Calculated properties

DFT-r2SCAN run on InGaZnO4 in the amorphous phase, O atom (bonded to 1 In and 2 Ga; 3.07 Å from the defect) at an O vacancy (charge +2; the missing O was bonded to 3 In and 1 Ga; nearest metals In at 2.1 Å, Ga at 2.3 Å, In at 2.5 Å, In at 3.0 Å and Ga at 3.3 Å) (remark: not checked against measurements; a learned potential made the glass; includes a lasting rearrangement of the glass; without the cell's charged background, about 0.2 eV higher per unit of positive charge; with the core hole its sign may differ) finished: initial-state oxygen 1s core-electron binding energy minus its mean value in the film without defects = 0.15 eV, O 1s binding energy shift in the initial-state approximation, relative to the same atom without the defect = 0.46 eV